LDA run on rhombohedral bismuth in R-3m, rhombohedral, Y on a lattice site, sublattice concentration 1/32 (remark: doubtful) finished: density of electronic states g(E) within roughly 0.4 eV on either side of the Fermi level = 0.249 states/eV per atom
HSE06 run on monoclinic Y3SnTe2 in C2/m, monoclinic, Bi dopant on an Y site (site 2 of 2), sublattice concentration 1/15 finished: density of electronic states g(E) within roughly 0.4 eV on either side of the Fermi level = 0.291 states/eV per atom